Ge14Sb2Se19 (R3, #146), dopants far apart
functional: rVV10
minimum distance between the two antimony atoms: 4.955 Å

Au5Ag4Zn4 (I4/m, #87), (110) slab, 21.3-Å-thick slab
functional: r2SCAN
WF: 4.06 eV

Ba3MoO6 (C2/m)
functional: BEEF-vdW
orientationally averaged effective hole mass (harmonic average): 1.955 m_e

Cs2HgF4 (I4/mmm), (001) surface, 7.1 Å film
functional: SevenNet-l3i5 (machine-learned potential)
surface energy: 0.12 J m⁻²

Ga5Al3P5As3 (Pm, #6), Se_P (site 5 of 5), 1 out of 10
functional: r²SCAN+D4
substitution energy: 0.52 eV

Y2Cd2AlGa (Amm2, #38)
functional: r2SCAN
density: 6.110 g cm⁻³
average nearest-neighbor distance: 2.863 Å
average distance d_avg from Al to the 3 nearest atoms: 2.680 Å
average distance d_avg from Ga to the 3 nearest atoms: 2.680 Å

rhombohedral CaC6
functional: r²SCAN+D3(BJ)
calculated bandgap energy: 0.00 eV
observed: band gap 0 eV (a metal, no gap)

Tl4ZrTe4 (C2/m, #12), V_Tl^0 (5-fold site), simulation box of 27 atoms
functional: r2SCAN
average displacement of first-nearest-neighbor atoms away from the defect site: -0.034 Å
largest displacement magnitude among host-lattice atoms: 0.166 Å

BaRuP (P4/nmm), (100) surface, 6.0 Å film
functional: PBEsol
surface energy: 1.09 J m⁻²

lithium azide (LiN3) (C2/m, #12), (010) slab, 9.9-Å-thick slab
functional: r2SCAN
electron affinity: 1.81 eV

K3AlO3 (C2/m), Cd substituting for Al, 1 in 4
functional: r2SCAN
substitution energy: 7.16 eV

Be4FeSi (F-43m, #216), Mn_Fe, 1 out of 8
functional: LDA
substitution energy: 0.76 eV

LaPt4Al3 (R-3m, #166), Sn_Al (8-fold site), 1 out of 21
functional: r²SCAN+SOC
average DOS within approximately ±0.4 eV of the Fermi level: 0.277 states/eV per atom

HfZrTi3N5 (R3m), C substituting for N (site 3 of 5), 20% C
functional: r2SCAN
cell parameter a: 3.105 Å
unit-cell edge length c: 38.02 Å
mean dopant-site bond length (CN = 6): 2.159 Å
relative change in mean atomic volume: 1.353 %

Ti4VO8 (C2/m, #12), Vac_Ti^0 (site 1 of 3), simulation box of 26 atoms
functional: PBEsol
average DOS within approximately ±0.4 eV of the Fermi level: 0.415 states/eV per atom
degree of spin polarisation around EF: 46.23 %
largest local spin magnetic moment μ_spin: 1.063 μ_B

Ti2PdNi2 (P4/mbm, #127), (100) slab, 6.7-Å-thick slab
functional: PBEsol
average DOS within approximately ±0.2 eV of the Fermi level: 1.034 states/eV per atom

TlSe-type InGaTe2, Mn_In, 1 out of 8
functional: r²SCAN+rVV10
remark: doubtful: the cell's symmetry or starting geometry may have kept it from a lower structure
substitution energy: 1.20 eV

La3Al2Tl2Sn2 (Cm, #8)
functional: r2SCAN
average distance d_avg from Tl to the 6 nearest atoms: 3.033 Å
average distance d_avg from Al to the 6 nearest atoms: 3.001 Å

CrRh2Te4 (C2/m, #12), (001) slab, 17.8-Å-thick slab
functional: HSE06
remark: doubtful
WF: 4.96 eV

Pb7S3Se3Te (Cm, #8), V_Se^0 (site 2 of 3), 42-atom cell, μi = μi(pure element)
functional: r2SCAN
formation enthalpy: 2.52 eV

NdB3O6 (C2/c), La substituting for Nd, 1 in 4
functional: PBEsol
cell parameter a: 9.778 Å
b-axis lattice constant: 8.061 Å
unit-cell edge length c: 6.369 Å
mean dopant-site bond length (CN = 10): 2.573 Å
relative change in mean atomic volume: 1.120 %

Au5Ag, slab model of the (10-10) surface, film thickness ca. 9 Å, Miller–Bravais indices {11-20} in the hexagonal parent, Ni substitution at the outermost Au positions
functional: HSE06
average DOS within approximately ±0.2 eV of the Fermi level: 0.210 states/eV per atom
degree of spin polarisation around EF: -12.19 %
largest local spin magnetic moment μ_spin: 0.996 μ_B

Pd2F5 (P-1), neutral F vacancy (site 3 of 5), 28-atom cell
functional: r2SCAN
average DOS within approximately ±0.4 eV of the Fermi level: 0.451 states/eV per atom

CrPt12Sn3 (P4/mmm, #123), Co_Pt (site 2 of 5), 1 out of 24
functional: PBEsol
cell parameter a: 3.953 Å
unit-cell edge length c: 15.91 Å
mean dopant-site bond length (CN = 12): 2.785 Å
relative change in mean atomic volume: -0.841 %

Be2Si2AsP3 (Pm, #6)
functional: PBEsol
calculated bandgap energy: 0.00 eV

Ca3LaPd4 (P4/mmm, #123)
functional: mTASK
average DOS within approximately ±0.4 eV of the Fermi level: 0.283 states/eV per atom

MnPt2O6 (P-31m, #162)
functional: r²SCAN+rVV10
bulk elastic modulus: 88 GPa

CaMg5Se6 (C2/m)
functional: N12
remark: doubtful
average electron effective mass: 0.15 m_e

Mg9In4 (I4/m, #87), V_In^0, simulation box of 39 atoms
functional: HSE12
average DOS within approximately ±0.4 eV of the Fermi level: 0.334 states/eV per atom

CaCu2O3 (Pmmn, #59), Rh_Cu, doped with 12.5% rhodium
functional: r2SCAN
cell parameter a: 4.042 Å
b-axis lattice constant: 10.29 Å
unit-cell edge length c: 3.589 Å
mean dopant-site bond length (CN = 4): 2.011 Å
relative change in mean atomic volume: 2.331 %

Ba2PdPH (P21/m, #11), (010) slab, 8.8-Å-thick slab
functional: MS2
electron affinity: 1.42 eV

La3Pt2NiIn3 (P-62m, #189)
functional: HSE06
average DOS within approximately ±0.4 eV of the Fermi level: 0.584 states/eV per atom